Calculated properties

Crystal & Symmetry & System & Functional & Remark & Result \\
\hline
Sr₂Pd₃AsP₂ & Immm & - & DFT (r2SCAN) & - & DOS near EF (about ±0.4 eV) 0.362 states/eV per atom \\
BaMg₂P₂ & I4/mmm & selenium atom occupying a phosphorus lattice site, site fraction 1/18 & hybrid DFT (HSE06) & doubtful: it includes the strain energy of another functional's geometry & substitution energy -0.46 eV \\
ZrTaAlC(101̄0) slab & P6₃mc & 13.7 Å thick film & DFT (PBEsol) & - & vacuum work function 3.95 eV \\
Sc₃Ru₂Co & - & thin film exposing the (110) face, film thickness ~9 Å, {110}-oriented with respect to the parent cubic axes & DFT (r2SCAN) & - & DOS near EF (about ±0.2 eV) 0.915 states/eV per atom \\
potassium tetraiodoaurate (KAuI₄) & P2₁/c & (0 0 1) face, 6.8 Å thick film & DFT (r2SCAN) & - & surface energy γ 0.10 J/m2 \\
La2Sc2Ge2N & I4/mmm & - & PET-OMAD-S (machine-learned potential) & - & average volume per atom 21.6 Å³ per atom \\
Ti₆VFe₂Pt₃N₃ & C2/m & - & DFT (r2SCAN) & - & degree of spin polarisation around EF 8.83 %; maximum site-projected spin moment 2.525 μ_B; mixing enthalpy with respect to P4/mmm Ti₂VPtN and P4/mmm Ti₂FePtN -1.620 meV per atom \\
TaIrSi & Pnma & lead atom occupying a tantalum lattice site, site fraction 1/8 & vdW-DF3-opt2 & - & DOS near EF (about ±0.4 eV) 0.410 states/eV per atom \\
LaHf₂Pd₉ & P4/mmm & gold atom occupying a palladium lattice site (site 1 of 4), site fraction 1/18 & DFT (PBEsol) & - & substitution energy 0.68 eV \\
Na₆Np₂O₇N & Cmmm & small pair separation & MS-B86bl & doubtful: it includes the strain energy of another functional's geometry & pair binding energy (negative = bound) -0.021 eV \\
CdZn₆Se₃Te₄ & R3m & neutral tellurium antisite on the selenium site (site 1 of 3), pure-element reservoirs, 42-atom supercell & DFT (r2SCAN) & - & defect formation energy 0.43 eV \\
Ge₂Si(1 1 0) slab & Cmc2₁ & slab thickness 11.8 Å, H-passivated & hybrid DFT (HSE06) & - & computed direct gap Eg,dir 2.016 eV; surface energy referenced to the bulk and molecular H₂ 0.253 J/m2 \\